* TaSi2 (P6222), interstitial S, S takes a site of Si and pushes that atom out, under 1 bar of S2, if no compound forms: RPBE on rescaled r2SCAN geometries (remark: not checked against measurements) common logarithm of the equilibrium S-to-host atom ratio in solid solution at 100 °C -68.4, common logarithm of the equilibrium S-to-host atom ratio in solid solution at 400 °C -40.0, common logarithm of the equilibrium S-to-host atom ratio in solid solution at 800 °C -26.8
* WN (tungsten mononitride) (Pm-3m), S in an interstitial position, S_N plus the kicked-out N atom, p_H2S = p_H2 = 1 bar, competing compounds not considered: r2SCAN meta-GGA (remark: not checked against measurements; the lowest interstitial has a host atom off its site, which may take a high barrier to reach; in the undisturbed crystal it would dissolve less, bind to vacancies more strongly and perhaps move faster) common logarithm of the equilibrium S-to-host atom ratio in solid solution at 100 °C -43.0, common logarithm of the equilibrium S-to-host atom ratio in solid solution at 400 °C -24.9, common logarithm of the equilibrium S-to-host atom ratio in solid solution at 800 °C -16.4